compound & space group & system & theory & result \\
\hline
GeSiON2 & No. 4 & - & r2SCAN & centre wavenumber of the strongest Raman band 226 cm^-1; % of total integrated Raman intensity in the dominant peak 34; absolute Raman efficiency of the dominant peak 100 ×10⁻⁹ per cm per sr; Raman scattering efficiency dS/dΩ summed over all modes 300 ×10⁻⁹ per cm per sr; average high-frequency dielectric constant ε∞ 3.48 \\
AgBiTeSe & No. 186 & - & r2SCAN and r2SCAN+rVV10 & electronic part of the relative permittivity (εel) 16.9; lattice contribution to the permittivity ε_latt 36.8; real part of the refractive index 4.11; double refraction 1.139; reflectance R (hν < Eg) 0.370; electronic polarizability αe 24.0 Å³ per formula unit \\
ordered CuIn0.5Al0.5SeS & No. 1 & - & r2SCAN & enthalpy of formation -0.72 eV per atom \\
SrGaAlSe4 & No. 125 & hole-type charge carriers & HSE06 + SOC & Seebeck coefficient at 900 K and a carrier concentration of 1e+18 cm⁻³ 730 μV K⁻¹; Seebeck coefficient at 900 K and a carrier concentration of 1e+19 cm⁻³ 531 μV K⁻¹; Seebeck coefficient at 900 K and a carrier concentration of 1e+20 cm⁻³ 334 μV K⁻¹; Seebeck coefficient at 900 K and a carrier concentration of 1e+21 cm⁻³ 142 μV K⁻¹ \\